First-principles data

r2SCAN with spin–orbit coupling run on orthorhombic Cs2HO4V (Cmc21) finished: valence-band spin splitting Δv = 11 meV, CB spin splitting = 2 meV